We ran DFT-r2SCAN on La₃B₂C₂N₂ (C2/m, monoclinic) (-0.5% (100) biaxial strain) and found that its lattice constant a is 13.03 Å, its unit-cell edge length b is 3.787 Å, its unit-cell parameter c is 6.646 Å, its theoretical density is 5.734 g/cc, its nearest-neighbor distance averaged over all atoms is 1.803 Å and its shortest bond length from La to its first coordination sphere is 2.579 Å.
We ran DFT-PBEsol on Ag₃VS₃Te (R3m, rhombohedral) (remark: doubtful) and found that its average high-frequency dielectric constant is 7.115 and its static refractive index n(0) averaged over directions is 2.667.
Measurements on unstrained MgSe (phase not stated) find a refractive index of 2.44 (at 589 nm). We ran DSH on zinc-blende MgSe (F-43m) (-3% biaxial strain in the (001) plane) and found that its strong-absorption onset (α = 10 μm⁻¹) is 5.454 eV, its reflectance (589 nm) is 11.86 %, its index of refraction at 589 nm is 2.050, its optical constant k at λ = 589 nm is 0.000, its index of refraction at 193 nm is 3.232 and its optical constant k at λ = 193 nm is 0.743.
When ordered TiIn₀.₈Ga₀.₂ (P4/mmm, tetragonal) is calculated with WC (remark: doubtful: it includes the strain energy of another functional's geometry), the ΔE_f is -0.3 eV atom⁻¹.
We ran PET-OMat-S (machine-learned potential) on OsTeSe (P2/m, monoclinic) and found that its VRH shear modulus G is 70.32 GPa, its polycrystalline Young's modulus (Hill) is 177.8 GPa, its Poisson's ratio ν_H in the Hill approximation is 0.265, its polycrystalline longitudinal sound velocity is 4.637 km s⁻¹, its transverse wave speed c_T in a polycrystalline solid is 2.624 km s⁻¹ and its Debye characteristic temperature from elastic data is 312.4 K.
When FeB (Pnma) is measured, the band gap is 0 eV (a metal, no gap). We ran HSE12s on FeB (iron monoboride) (P6̄m2, hexagonal) and found that its calculated band gap is 0.0 eV.
We ran DFT-r2SCAN on SrPdCl₆ (R3̄, rhombohedral) and found that its calculated band gap is 1.5 eV.
When ordered Sn₀.₅Ge₀.₅Se₂ (P4̄2c, tetragonal) is calculated with DFT-PBEsol, the ΔE_f is -0.2 eV atom⁻¹.
We ran DFT-HSE06 on MgCdTe2 (Amm2) (+1% uniaxial strain along [010]) and found that its longest Te–X distance (X = first-shell neighbor) is 2.931 Å and its mean lateral strain ε_lat is -0.281 %.
We ran rev-vdW-DF2 on Zr2Hf2PtSe10 (P3m1) (+1.5% uniaxial strain along [11-20], other dimensions held) (remark: doubtful: the gap is so narrow that the bands may be crossed or inverted) and found that its calculated band gap is 0.0 eV.
When VCoGe2 (P4/nmm) (+0.5% biaxial strain in the (001) plane) is calculated with DFT-r2SCAN, the relative change in the (001) interplanar spacing is -0.385 %.
We ran DFT-PBEsol on Ba₂Ca₂Sb₂Se (I4/mmm, tetragonal) and found that its volume per atom is 36 Å³/atom.